{"compound": "CrMn4Co10Ga5", "space_group": "R-3m", "method": "DFT (r2SCAN)", "cell volume per atom [Å³/atom]": 11.5}